Formula & Symmetry & Case & Method & Remark & Result \\
\hline
TiAlN₂ & I4₁/amd & bound P–vacancy pair, with the vacancy on the Ti site,, P-N coordination number 3, one Al leaves its site to form the antisite Al_Ti, incl. vacancy formation, μ_P from P2(g), μ_Ti from the pure element & r²SCAN+rVV10 on rescaled r²SCAN geometries & not checked against measurements & solution energy E_sol excluding zero-point energy 5.27 eV; impurity solution energy after r2SCAN zero-point correction 5.32 eV \\
the gas-phase dissociation SeCl(NHtBu) → Se(NHtBu) + Cl & - & - & r²SCAN-D4//ωB97X-D3(BJ) & not checked against measurements & ΔE_diss(0 K) 2.58 eV \\
AuAl2 & Fm-3m & Br trapped at a vacancy of Au, Br next to 8 Al, including the vacancy's formation, Br taken from Br2 gas, removed Au referred to the pure element & r2SCAN & not checked against measurements & solution energy E_sol excluding zero-point energy 2.79 eV; solution energy E_sol including zero-point energy 2.79 eV \\
hexagonal La2O3 & P-3m1 & Si on La's site next to Zr on La's site, charge +2, C1 but nearly Cs symmetry, local vibrational mode: the highest of 4 found about its light atoms, mainly a stretch of O-Si & HSE06 at r²SCAN's lattice & its lab check passed, but had no case like this & harmonic frequency ω 899 cm⁻¹ \\
hydroxylated wz-ZnO ((101̄0)) with surface densities of 3.0 terminal OH, 3.0 bridging OH and 3.0 H₂O per nm² & - & reaction O-H* + BCl3 → O-BCl2* + HCl (first ligand exchange), lateral cell area of 1.34 nm² & ωB97M-V//r²SCAN+rVV10 & r2SCAN+rVV10 missed its lab check on barriers; other bonds change too; the products lie above the transition state; the saddle covers only part of the step & surface reaction barrier from the adsorbed reactant, E_act 0.45 eV; transition state energy with respect to the isolated reactants -1.51 eV \\
HNMe2 adsorbed on GaN(10-10), with one OH on each top Ga and one H on each top N & - & adsorbed without dissociation, 1.01/nm² & RPBE-D3//r²SCAN+rVV10 & not checked against measurements & E_slab+ads − E_slab − E_ads,free -0.65 eV \\
interstitial H near the orthorhombic Hf₀.₅Zr₀.₅O₂(100)/amorphous SiO₂ interface & - & interface 2, 6.2 Å deep in orthorhombic Hf₀.₅Zr₀.₅O₂, binds 1 O when in charge state +1 and 1 Hf + 1 Zr when in charge state -1 & HISS & one site in one model; a metastable level in HSE06; the H stays a proton, with its electrons on the stack's own atoms; its depth differs with its charge; the same calculation in HSE06 missed its lab check & CTL (+1/0) relative to the o-Hf₀.₅Zr₀.₅O₂ VBM 6.07 eV \\
Si(100)-(2×1):F with F–Si–Si–F dimers & - & Si atom (in H8NSi3; bonded to 2 H and N, and to F of the surface) of reacted trisilylamine (split into FH8NSi3 (with F from the slab, with no bond to the surface) and H (on Si)), adsorbed at an areal density of 0.85/nm² & r²SCAN on r²SCAN+rVV10 geometries & other products may be lower & ground-state partial charge on Si from Bader analysis 2.91 e; net Bader charge of the core-ionized silicon atom, core-hole charge included 2.53 e; Bader electrons gained by the adsorbate upon core-hole creation (overestimates the charge transfer) 0.18 \\